When SnO grown at 400 °C (anion share 1) with Li at a doping level of 10^17.5 cm⁻³ is calculated with HSE (33% exact exchange) defect energies in mass action (remark: an upper limit), the log10 of the compensating charge per cm³ is 12.

We ran BEEF-vdW on interstitial H in ScV2Al20 [Fd-3m] and found that its binding energy of one added H atom is -0.72 eV, its volume that one added H atom takes up is 4.3 Å³ and its change of the cell's net moment with one H atom added is 0.00 μB.

When the (100) surface plane of Yb-Pt-Zn compound YbPtZn [Pnma] is calculated with r²SCAN, the work function is 2.7 eV.

We ran r²SCAN on Eu₂NF₂ [P3̄m1] (remark: the magnetic order is undecided) and found that its magnetic moment is 2.6 μB per atom.